DFT results

With PBEsol, we obtain for the Ir_Co defect in rhombohedral Hf2MnCo3 in R-3m (on 1 of 12 sublattice sites) a D(E) averaged from about 0.4 eV below to about 0.4 eV above E_F of 1.107 states/eV per atom, a spin polarization near the Fermi level of 1.42 %, a total spin moment m_s of the cell of 10.15 μ_B and a maximum local spin moment of 1.906 μ_B. With PBEsol, we obtain for the W_Ta defect in orthorhombic Ta2RuCo5 in Cmmm (on 1 of 8 sublattice sites) a D(E) averaged from about 0.4 eV below to about 0.4 eV above E_F of 1.064 states/eV per atom. With r2SCAN+rVV10, we obtain for triclinic Rh3Ga5 in P-1 a D(E) averaged from about 0.4 eV below to about 0.4 eV above E_F of 0.263 states/eV per atom. With r2SCAN+rVV10, we obtain for the Co_Fe defect in tetragonal LaCrFeP2 in I-4m2 (on 1 of 5 sublattice sites) (remark: doubtful) a D(E) averaged from about 0.4 eV below to about 0.4 eV above E_F of 0.450 states/eV per atom, a spin polarization near the Fermi level of -6.15 %, a total spin moment m_s of the cell of 17.21 μ_B and a maximum local spin moment of 2.107 μ_B.